Simulation summary

AgCdGaTe3 (Cm) by r2SCAN+rVV10 => calculated band gap 0.30 eV
Ag8 Al8 Po1 S15 (C2) by G0W0 with spin-orbit coupling => calculated band gap 2.49 eV